Calculated properties

Crystal  Symmetry  System  Method  Remark  Result
orthorhombic InGaSb2  Pmmn, no. 59  at 4 GPa  PET-MAD-S 1.6 (machine-learned potential)  -  V/N 24.4 Å3/atom
HfTiS6  -  free-standing 2D crystal  PBE  doubtful  E_vac − E_CBM 5.19 eV
tetragonal EuBi2O4Br  P4/mmm, no. 123  (001) plane strained biaxially by +1.2%  PBE  -  εzz (z normal to the (001) plane) -0.837 %
orthorhombic Sc2InAlN4  Pmmm, no. 47  at 15 GPa  PBEsol  -  distance from Sc to its farthest first-shell neighbor 2.192 angstrom; ΔV/V -6.089 %
monoclinic Ta2Nb4AsP5  Cm, no. 8  under uniaxial strain of +1% in the [001] direction, other dimensions fixed  PBE  -  mean nearest-neighbour (NN) spacing 2.553 angstrom; minimum distance from P to its nearest neighbors 2.538 angstrom; distance from P to its farthest first-shell neighbor 2.581 angstrom
rhombohedral GeSi9  R3m, no. 160  -  AM05  -  calculated minimum direct energy gap 1.361 eV
β-Ge3N4  P63/m, no. 176  (0001) plane strained biaxially by +2.4%  r2SCAN  doubtful  reciprocal of the direction-averaged inverse hole effective mass 2.619 m_0
orthorhombic ZnSiPSb  I212121, no. 24  -  HSE06  -  calculated band gap 1.06 eV
Fe3NiO4  Pmmm  +2% biaxial strain in the (001) plane  LDA  -  largest local magnetic moment (spin contribution) 3.619 μ_B
Sr5V2SbO10  Cm  -  PBE+U  -  V/N 14.9 Å3/atom
trigonal Cs4IrPtF12  P-3m1, no. 164  -  HSE06+D3(BJ)  -  calculated band gap 2.21 eV
Hg4CBr4  I4/mmm  -  PBE  doubtful  density of states within about 0.2 eV of the Fermi energy 0.189 states/eV per atom
orthorhombic Al4PAs3  Pmm2, no. 25  -  GW (G0W0 from PBE)  -  calculated band gap 1.95 eV
trigonal ZrPtS4  P-3m1, no. 164  -  rev-vdW-DF2  -  calculated band gap 0.36 eV
trigonal InGa3N3As  P3m1, no. 156  -  PBE+D3(BJ)  -  density of states within about 0.2 eV of the Fermi energy 0.120 states/eV per atom
tetragonal WMoO6  P4/mmm, no. 123  -  r2SCAN  -  unit-cell parameter a 3.801 angstrom; c 7.602 angstrom; ρ 5.682 g/cc; mean nearest-neighbour (NN) spacing 1.899 angstrom; minimum distance from Mo to its nearest neighbors 1.896 angstrom; distance from Mo to its farthest first-shell neighbor 1.900 angstrom